| crystal | symmetry | system | functional | remark | mean electron mass [m_e] |
|---|---|---|---|---|---|
| SSeTe₂Zn₄ | Pm, monoclinic | - | PBEsol | - | 0.11 |
| CoS2O6F2 | P-3 | sheet, 2 layers | r²SCAN | - | 6.89 |
| GaO₄V | C2/m, monoclinic | - | optB88-vdW | doubtful | 2.00 |
| Ba₄MgSi₄Sr₃ | Pm, monoclinic | - | r²SCAN | - | 0.23 |